| Compound | System | Functional | Remark | Result |
|---|---|---|---|---|
| monoclinic zirconia | vanadium substituting for Zr, charge -1, spin 1, about C1 symmetry, nucleus: O with 3 Zr at 2.13 to 2.21 Å and 1 V at 2.33 Å, 2.33 Å from the atom with the most spin | DFT-HSE06 | - | isotropic part of the ¹⁷O hyperfine tensor 1.28 MHz; ¹⁷O dipolar hyperfine coupling T (A∥ = a_iso + 2T) 0.76 MHz; ¹⁷O CQ -0.49 MHz; asymmetry parameter η 0.42; N↑ − N↓ in the atom's Voronoi cell 0.000 electrons; atomic p spin population ρp (PAW sphere) -0.007 electrons |
| amorphous In-Ga-Zn oxide (In:Ga:Zn = 3:1:1) | Ga atom (bonded to 4 O; 2.52 Å from the defect) at interstitial H (charge -1; as a hydroxyl; nearest metals Ga at 2.5 Å, In at 2.7 Å, Ga at 2.7 Å, In at 2.9 Å and Ga at 3.1 Å) | DFT-r2SCAN | not checked against measurements; a learned potential made the glass; it may ionize in a larger cell; metals trap two of the electrons, and in HSE06 such forms are almost never as stable as charge +1; includes a lasting rearrangement of the glass; without the cell's charged background, about 0.2 eV higher per unit of positive charge; with the core hole its sign may differ | ΔEB(Ga 1s, initial state) with respect to the pristine-film Ga average -0.29 eV; initial-state Ga 1s core-level binding energy shift relative to the same atom in the defect-free structure -0.20 eV |
| one adsorbed Cr atom on an Pt(100) substrate | - | transition-state theory on RPBE with r2SCAN+rVV10's prefactor | the same calculation in r2SCAN+rVV10 missed its lab check on barriers | hop frequency per pathway in the easiest direction at 25 °C 0.0066 s⁻¹; hop frequency per pathway in the easiest direction at 100 °C 6.2 s⁻¹; hop frequency per pathway in the easiest direction at 250 °C 15000 s⁻¹; hop frequency per pathway in the easiest direction at 400 °C 1.1e+06 s⁻¹ |
| bare wurtzite ZnO(10-10) | surface Zn atom (bonded to 3 O, and to O of the adsorbate; level with the adsorbate-free surface's top heavy atom; one of 2 alike) beside reacted hexafluoroacetylacetone (enol) (split into C5HF6O2 (on Zn) and H (on O)), coverage 0.75 per nm² | r2SCAN+rVV10 | other products may be lower | shortest Zn–O bond length 1.89 angstrom; max. Zn-O bond distance 1.99 angstrom; r(Zn_surf–O_ads) 2.05 angstrom |
| Au at the coincidence interface of Mo(110) with N-terminated TiN(111) | one solute atom per 0.98 nm², matched at 14:13 surface cells, rotated by 0.8°, TiN strained by 0.2% and -2.7% | DFT-r2SCAN | this method missed its lab check; an idealized interface, with no sites tried inside the TiN; the fracture surfaces are metastable | free-surface minus interface segregation energy per solute atom (Rice-Wang, negative = embrittling), with the solute on the TiN fracture surface 0.97 eV; solute-induced change in the work of separation per unit area, with the solute left on the TiN fracture surface 0.16 J m⁻² |
| hydroxylated monoclinic HfO2(-111), with 2.3 terminal OH and 2.3 bridging OH per nm² | band of the bend of CH bonded to two C and Ru (mixed with the C-C stretch of CH bonded to two C and Ru; the 3rd highest in wavenumber of 6 such; 2 modes per cell) at the reacting site after the step O-H* + RuCp2 → O-Ru(C5H5)* + CpH, 1.3 nm² cell | rev-vdW-DF2 | such values missed their lab check in r2SCAN+rVV10; the product may have lower forms | intensity-weighted average harmonic wavenumber 1035 cm⁻¹ |
| gas-phase ion-pair formation e⁻ + SbCl2(NMe2) → SbCl2⁻ + NMe2⁺ (rearranged) + e⁻ | - | PBE0-D3(BJ)//ωB97X-D3(BJ) | not checked against measurements; a ground state's spin is unsure | thermodynamic threshold (T = 0 K) 6.39 eV |
| (Be, Zr)-codoped AlN in the rocksalt structure (4.17% and 4.17% of cation sites, respectively) | stress-free, Al44Be2Zr2N48 SQS supercell, one configuration | HSE06 on r2SCAN+rVV10 geometries | the same calculation in r2SCAN+rVV10 missed its lab check | energy relative to the wurtzite phase 293.3 meV per formula unit |